Calculated properties

Task: estimate the DFT-HSE06 result for trititanium aluminide (space group P6_3/mmc, No. 194) ((11-20) biaxial strain, ε = +1%).
Answer: energy difference ΔE with respect to the unstrained lattice 1.873 meV atom⁻¹ and mean in-plane stress σ_∥ (positive = tensile) 1.880 GPa

Q: What does DFT-PBEsol give for NiZn2O4 (space group Imma, No. 74) (under biaxial strain of -2.25% in the (010) plane, other dimensions fixed)?
A: The energy difference ΔE with respect to the unstrained lattice is 15.09 meV atom⁻¹ and the mean in-plane stress σ_∥ (positive = tensile) is -10.01 GPa.

Q: What does DFT-PBEsol give for Ag9Cu3Sn4 (space group Pm, No. 6) ((010) biaxial strain, ε = -3%) (remark: doubtful)?
A: The energy difference ΔE with respect to the unstrained lattice is 15.92 meV atom⁻¹.

Q: What does DFT-PBEsol give for Fe3Ge (space group Fm-3m) (+1% biaxial strain in the (110) plane) (remark: doubtful)?
A: The energy difference ΔE with respect to the unstrained lattice is 2.832 meV atom⁻¹.

Task: estimate the PET-OMat-S (machine-learned potential) result for FeTi2S4 (space group F-43m) (+1.5% biaxial strain in the (111) plane).
Answer: energy difference ΔE with respect to the unstrained lattice 3.114 meV atom⁻¹ and mean in-plane stress σ_∥ (positive = tensile) 1.810 GPa

Q: What does GFN1-xTB (tight binding) give for Ga8P4As3Sb (space group P3m1, No. 156) (ε_[11-20] = +1%, uniaxial)?
A: The energy difference ΔE with respect to the unstrained lattice is 0.558 meV atom⁻¹ and the uniaxial stress σ (positive in tension) is 0.805 GPa.

Task: estimate the r2SCAN+D3(BJ) result for WHfS2Te2 (space group P-3m1, No. 164) ((0001) biaxial strain, ε = -1%) (remark: doubtful).
Answer: energy difference ΔE with respect to the unstrained lattice 3.222 meV atom⁻¹

Task: estimate the PET-OMat-S+D3(BJ) (machine-learned potential) result for C3H5N9 (space group P-1, No. 2) (under biaxial strain of +2% in the (001) plane, other dimensions fixed).
Answer: energy difference ΔE with respect to the unstrained lattice 1.494 meV atom⁻¹ and mean in-plane stress σ_∥ (positive = tensile) 1.017 GPa